Computed values

r²SCAN+rVV10 gives the reaction Si2H6(g) → SiH3* + SiH3* (dissociative adsorption; the two halves go to facing atoms of two dimer rows) at whichever two nearby dimer atoms give the lowest path (bare Si and bare Si) on clean Si(001)-2×1, strained by +3.0% in its plane (2.51 nm² cell) (remark: a bare dimer is flat rather than buckled in some state; on this stretched face a flat dimer may be lower) a Si-Si distance at the transition state (a bond that the reaction forms, shorter of two) of 2.75 Å, a Si-Si distance at the transition state (a bond that the reaction forms, longer of two) of 3.15 Å, a R(Si-Si) in the transition-state geometry, bond broken of 2.46 Å and a lower bound on the imaginary vibrational wavenumber of the transition state of 241 cm⁻¹.

scalar-relativistic r²SCAN predicts that an isolated pair of neutral Si and Nb atoms (lowest electronic state found, classical scattering by the repulsive part of the potential, by centre-of-mass energy) (remark: not checked against measurements) has a σ_MT(E = 100 eV) of 3.79 Å², a σ_MT(E = 300 eV) of 2.26 Å², a σ_MT(E = 1000 eV) of 1.09 Å² and a σ_MT(E = 3000 eV) of 0.519 Å².